First-principles data

crystal; system; functional; remark; result
clean AlN(0001)-(2×2) surface with Al adatoms; "reaction N2H4(g) → NH2* + NH2* (dissociative adsorption; NH2 goes to the Al adatom and NH2 to the Al rest atom) at an adatom and the nearest rest atom (bare Al and bare Al), lateral cell area of 1.00 nm²"; RPBE//r2SCAN+rVV10; r2SCAN+rVV10 missed its lab check on barriers; "apparent activation energy (TS relative to the separated reactants) -0.62 eV; activation energy for the back reaction 3.54 eV"
single Co adatom on the Cu_0.75Ir_0.25 top layer of Cu(100); -; transition-state theory on r2SCAN+rVV10; "not checked against measurements; the adatom is partly embedded, or the surface buckles under it; probably depends on the cell's size; the added element's arrangement is assumed; the prefactor is assumed, and may be tenfold off"; "kex per path, adatom ↔ surface atom (T = 25 °C) 20 s⁻¹; kex per path, adatom ↔ surface atom (T = 100 °C) 3800 s⁻¹; kex per path, adatom ↔ surface atom (T = 250 °C) 1.5e+06 s⁻¹; kex per path, adatom ↔ surface atom (T = 400 °C) 4.1e+07 s⁻¹"